DFT results

LaPS4 [I41/acd], Ca on La's site, site 8a at 0 0.25 0.38; r2SCAN+rVV10 with HSE06 band edges; unpaired electron number in the q = +1 state: 0.00; unpaired electron number in the q = 0 state: 1; unpaired electron number in the q = -1 state: 0.00
In<sub>3</sub>AlP<sub>4</sub> [P-43m, cubic], Al vacancy defect, in the growth that favours it most; r2SCAN with HSE06 band edges; defect formation energy ΔH<sub>D</sub>,q (q = -3, E<sub>F</sub> = E<sub>V</sub>): 6.65 eV